Simulation summary

Crystal  System  Theory  Remark  Outward E_kin of Cl after escape (estimate for 4.026 eV recoil) [eV]  Outward E_kin of Cl after escape (estimate for 5.227 eV recoil) [eV]
initially bare Ge(100), with buckled dimers (p(2×2)), then modified (added Cl: 6.3 per nm²)  recoil ejection of Cl from the surface, kick along the outward normal to the Cl atom, which has 1 Cl-Ge bond to the surface and is outermost, 1.28 nm² cell at 0 K  r2SCAN molecular dynamics  not checked against measurements  0.08  1.46